Q: What does r²SCAN+U give for AgMn3O8 in C2/m (at 600 K)?
A: The phonon frequency below which 50% of the heat is carried is 59 1/cm and the phonon frequency below which 90% of the heat is carried is 227 1/cm.

Q: What does r²SCAN+rVV10 give for SrPo (strontium polonide) in #225 (calculated at 300 K)?
A: The phonon frequency below which 50% of the heat is carried is 44 1/cm and the phonon frequency below which 90% of the heat is carried is 67 1/cm.

Q: What does r2SCAN give for SrGeTeO6 in #149 (calculated at 300 K)?
A: The phonon frequency below which 50% of the heat is carried is 79 1/cm and the phonon frequency below which 90% of the heat is carried is 238 1/cm.

Task: estimate the r2SCAN result for LaRhIrO6 in #163 (calculated at 600 K).
Answer: phonon frequency below which 50% of the heat is carried 64 1/cm and phonon frequency below which 90% of the heat is carried 205 1/cm

Q: What does r2SCAN give for AgZn3(CO3)4 in #5 (calculated at 300 K)?
A: The phonon frequency below which 50% of the heat is carried is 52 1/cm and the phonon frequency below which 90% of the heat is carried is 157 1/cm.

Task: estimate the r2SCAN result for Y6IrO12 in R-3 (at 300 K).
Answer: phonon frequency below which 50% of the heat is carried 66 1/cm and phonon frequency below which 90% of the heat is carried 143 1/cm

Q: What does r2SCAN give for Ti7SiN8 in #225 (calculated at 300 K)?
A: The phonon frequency below which 50% of the heat is carried is 91 1/cm and the phonon frequency below which 90% of the heat is carried is 172 1/cm.

Task: estimate the r2SCAN result for Li2SrTa2O7 in Cmcm (at 300 K).
Answer: phonon frequency below which 50% of the heat is carried 76 1/cm and phonon frequency below which 90% of the heat is carried 304 1/cm